DFT results

2H-tungsten diselenide (P6_3/mmc) (-1% biaxial strain in the (0001) plane) was studied in rev-vdW-DF2, where its total energy per atom referenced to zero strain equals 2.969 meV atom⁻¹ and its average in-plane stress (σ_xx + σ_yy)/2 (tensile > 0) equals -2.305 GPa.
Within DFT (LDA), TaNbP2 (C2) (-1% biaxial strain in the (010) plane) is found to have a total energy per atom referenced to zero strain of 4.017 meV atom⁻¹ and an average in-plane stress (σ_xx + σ_yy)/2 (tensile > 0) of -4.256 GPa.
Mg2ZnO3 (P-3m1) (+3% biaxial strain in the (0001) plane, other dimensions held) was studied in PET-OMat-S (machine-learned potential), where its total energy per atom referenced to zero strain equals 19.91 meV atom⁻¹ and its average in-plane stress (σ_xx + σ_yy)/2 (tensile > 0) equals 10.25 GPa.
Within PET-OMat-S (machine-learned potential), m-hafnia (-3% biaxial strain in the (100) plane) is found to have a total energy per atom referenced to zero strain of 27.63 meV atom⁻¹ and an average in-plane stress (σ_xx + σ_yy)/2 (tensile > 0) of -12.36 GPa.
Within Stillinger-Weber (force field), ordered ZnS0.625Se0.375 (P3m1) (+2% biaxial strain in the (0001) plane) is found to have a total energy per atom referenced to zero strain of 6.857 meV atom⁻¹ and an average in-plane stress (σ_xx + σ_yy)/2 (tensile > 0) of 2.618 GPa.
Within DFT (r2SCAN), Mg4Ag3Au (Im-3m) (-1.5% biaxial strain in the (001) plane) (remark: doubtful: the k-mesh, or the interpolation on it, may be too coarse) is found to have a total energy per atom referenced to zero strain of 2.739 meV atom⁻¹ and an average in-plane stress (σ_xx + σ_yy)/2 (tensile > 0) of -1.074 GPa.
ordered Hg0.25Mg0.75S0.5Se0.5 (P3m1) (-3% biaxial strain in the (11-20) plane, other dimensions held) was studied in DFT (LDA), where its total energy per atom referenced to zero strain equals 17.50 meV atom⁻¹ and its average in-plane stress (σ_xx + σ_yy)/2 (tensile > 0) equals -3.954 GPa.
Within MACE-MPA-0 (machine-learned potential), TiGaSb (Fdd2) (+0.75% shear strain between [001] and [010]) is found to have a total energy per atom referenced to zero strain of 0.091 meV atom⁻¹ and a σ_shear of 0.212 GPa.
KNbH3 (Pm-3m) (-2% biaxial strain in the (111) plane) was studied in DFT-PBEsol, where its total energy per atom referenced to zero strain equals 5.220 meV atom⁻¹ and its average in-plane stress (σ_xx + σ_yy)/2 (tensile > 0) equals -3.060 GPa.
Within rigid-ion Morse (force field), ordered Mg0.25Zn0.75O (Cm) (-4.5% biaxial strain in the (100) plane, other dimensions held) is found to have a total energy per atom referenced to zero strain of 56.21 meV atom⁻¹ and an average in-plane stress (σ_xx + σ_yy)/2 (tensile > 0) of -18.97 GPa.
Within PET-OMat-S (machine-learned potential), Sc5In2N7 (I4/mmm) (-1.5% biaxial strain in the (001) plane) is found to have a total energy per atom referenced to zero strain of 6.444 meV atom⁻¹ and an average in-plane stress (σ_xx + σ_yy)/2 (tensile > 0) of -5.989 GPa.
Within Vashishta (force field), wurtzite indium(III) phosphide (-2% biaxial strain in the (11-20) plane) is found to have a total energy per atom referenced to zero strain of 6.969 meV atom⁻¹ and an average in-plane stress (σ_xx + σ_yy)/2 (tensile > 0) of -2.052 GPa.
2H-germanium (+1.5% shear strain between [1-100] and [0001]) was studied in PET-OMAD-S (machine-learned potential), where its total energy per atom referenced to zero strain equals 0.595 meV atom⁻¹ and its σ_shear equals 0.548 GPa.
Within rigid-ion Morse (force field), MgZn6O7 (Imm2) (+3% biaxial strain in the (001) plane) is found to have a total energy per atom referenced to zero strain of 4.109 meV atom⁻¹ and an average in-plane stress (σ_xx + σ_yy)/2 (tensile > 0) of 1.690 GPa.
Within GFN1-xTB (tight binding), ordered AlP0.25Sb0.25As0.5 (I-4) (+2.4% biaxial strain in the (110) plane) is found to have a total energy per atom referenced to zero strain of 9.829 meV atom⁻¹ and an average in-plane stress (σ_xx + σ_yy)/2 (tensile > 0) of 2.873 GPa.
ordered In0.5GaAl0.5O3 (R3) (+3% uniaxial strain along [1-100], other dimensions held) was studied in MACE-MPA-0 (machine-learned potential), where its total energy per atom referenced to zero strain equals 9.092 meV atom⁻¹ and its stress along the uniaxial loading direction (positive for tension) equals 9.019 GPa.